Computed values

We ran r2SCAN+rVV10//rev-vdW-DF2 on the surface reaction Al(acac)Cl(ads) → AlCl(ads) + acac(ads) on the Al/Sc termination of Al3Sc(111) (acac: acetylacetonate) (remark: this method puts whole depositions too far uphill) and found that its reaction energy (each species adsorbed separately) is 0.08 eV.
When vacancy-compensated Hf-doped zinc-blende AlN (Hf on 12.5% and vacancies on 4.17% of cation sites) (zero pressure, one Al40Hf6N48 SQS) is calculated with PBEsol (remark: not checked against measurements), the energy relative to the wurtzite phase is 85.8 meV per formula unit.